rhombohedral Sb2Se2Te (No. 166), neutral Sb vacancy (V_Sb), 35-atom supercell, elemental reference states; PET-MAD-S 1.6+D3(BJ) (machine-learned potential); E_f 1.0 eV
triclinic ordered Sn0.25Si0.25Ge0.5 (No. 1), neutral Ge-on-Si antisite defect (Ge_Si) (site 3 of 3), 24-atom supercell, elemental reference states; PBE (remark: doubtful); E_f -0.1 eV
C49 TiSi2, neutral Ti vacancy (V_Ti), Si-rich environment, 30 atoms per supercell; optB88-vdW (remark: doubtful: it includes the strain energy of another functional's geometry); E_f 1.2 eV
hexagonal NbWSe2Te2 (No. 187), neutral Se vacancy (V_Se), 24-atom supercell, elemental reference states; PET-OMAD-S (machine-learned potential) (remark: doubtful: it includes the strain energy of another functional's geometry); E_f 2.8 eV
Re3Ir (I4/mmm), neutral Re vacancy (site 2 of 2), 32-atom cell, Re-rich; PBEsol; E_f 3.2 eV
TaTiSe4 (P-6m2), neutral Ti interstitial, 24-atom cell, from the pure elements; PET-OMat-S (machine-learned potential) (remark: doubtful: it includes the strain energy of another functional's geometry); E_f -2.2 eV
tetragonal Hg5In2Te8 (No. 119), neutral Hg vacancy (V_Hg) (site 2 of 2), 30-atom supercell, elemental reference states; revPBE+D3 (remark: doubtful: it includes the strain energy of another functional's geometry); E_f 0.9 eV
rhombohedral SnZnSe2 (No. 160), neutral Sn-on-Se antisite defect (Sn_Se) (next to 3 Sn), 28-atom supercell, elemental reference states; PBE+D3 (remark: doubtful: it includes the strain energy of another functional's geometry); E_f 1.4 eV
tetragonal LiPt6Pd (No. 123), neutral B at an interstitial site (B_i), 32-atom supercell, elemental reference states; RPBE (remark: doubtful: it includes the strain energy of another functional's geometry); E_f -0.4 eV
VSnO4 (Cmmm), neutral V vacancy, 24-atom cell, from the pure elements; PBEsol; E_f 7.3 eV
orthorhombic PbGeO4 (No. 31), neutral Ge vacancy (V_Ge), 24-atom supercell, elemental reference states; LDA; E_f 11.8 eV
CdZrN2 (R-3m), neutral Cd vacancy, 28-atom cell, from the pure elements; PBEsol; E_f 2.3 eV
orthorhombic HfZrTi2O8 (No. 21), neutral Hf-on-Ti antisite defect (Hf_Ti), 36-atom supercell, elemental reference states; SevenNet-l3i5 (machine-learned potential); E_f -1.6 eV
rhombohedral HfTaCN (No. 160), neutral H at an interstitial site (H_i), 28-atom supercell, elemental reference states; LDA; E_f 1.5 eV
monoclinic Zr2Nb3CN4 (No. 8), neutral N vacancy (V_N) (site 3 of 4), 30-atom supercell, elemental reference states; r2SCAN (remark: doubtful: it includes the strain energy of another functional's geometry); E_f 2.7 eV
trigonal K2PdC2 (No. 164), neutral C self-interstitial (C_i), 30-atom supercell, elemental reference states; r2SCAN (remark: doubtful); E_f 3.2 eV
trigonal K3Ta2NbO9 (No. 164), neutral Ta vacancy (V_Ta), 30-atom supercell, elemental reference states; PBE; E_f 16.9 eV
trigonal Sn2PbSeTe2 (No. 156), neutral Sn vacancy (V_Sn) (next to 6 Te), 24-atom supercell, elemental reference states; PBEsol; E_f 1.0 eV
orthorhombic Sn2Si5Ge7 (No. 44), neutral Ge vacancy (V_Ge) (site 2 of 4), 28-atom supercell, elemental reference states; PBEsol; E_f 1.7 eV
NbMoN2 (P-6m2), neutral N vacancy, 36-atom cell, from the pure elements; SevenNet-0 (machine-learned potential); E_f 0.5 eV
anatase (TiO2), neutral H at an interstitial site (H_i), O-rich environment, 30 atoms per supercell; MACE-MPA-0 (machine-learned potential); E_f 0.1 eV
rhombohedral PbSnSSe (No. 160), neutral S-on-Sn antisite defect (S_Sn), 28-atom supercell, elemental reference states; SCAN (remark: doubtful: it includes the strain energy of another functional's geometry); E_f 1.8 eV
trigonal ordered WS1.5Se0.5 (No. 156), neutral W vacancy (V_W) (next to 6 S), 24-atom supercell, elemental reference states; PBE+D3(BJ); E_f 6.4 eV
ScBi2FeO6 (R3), neutral Fe-on-Bi antisite (site 1 of 2), 30-atom cell, from the pure elements; PBE; E_f 1.4 eV
Sc2Zn2InGaO8 (Cm), neutral Sc vacancy (site 1 of 2), 28-atom cell, from the pure elements; PW91 (remark: doubtful: it includes the strain energy of another functional's geometry); E_f 12.1 eV
orthorhombic Ga2SiO5 (No. 62), neutral Si self-interstitial (Si_i), 32-atom supercell, elemental reference states; SevenNet-l3i5 (machine-learned potential); E_f 3.8 eV
stannite Cu2CdSnS4 (No. 121), neutral Cd vacancy (V_Cd), 32-atom supercell, elemental reference states; MACE-MPA-0 (machine-learned potential); E_f 1.8 eV
tetragonal K2PdCl4 (No. 123), neutral Pd vacancy (V_Pd), +0.75% biaxial (001) strain, 28-atom supercell, elemental reference states; vdW-DF-cx; E_f 3.4 eV
monoclinic GaAl5Sb6 (No. 6), neutral Sb vacancy (V_Sb) (site 6 of 6), 24-atom supercell, elemental reference states; PET-MAD-S 1.6 (machine-learned potential); E_f 3.8 eV
rhombohedral Hf8C5 (No. 166), neutral C vacancy (V_C) (site 3 of 3), C-rich environment, 26 atoms per supercell; PBE; E_f 2.2 eV
cubic Laves phase ZrMo2, neutral Zr vacancy (V_Zr), Mo-rich environment, 24 atoms per supercell; r2SCAN; E_f 5.3 eV
2H-WS2 (P63/mmc), neutral S vacancy, 24-atom cell, S-rich; LDA (remark: doubtful: it includes the strain energy of another functional's geometry); E_f 3.9 eV